Computed values

Crystal & Space group & Case & Method & Specific surface energy [J m-2] \\
\hline
HfO2 & P42/nmc & (100) surface, 7.1 Å film & SevenNet-l3i5 (machine-learned potential) & 0.94 \\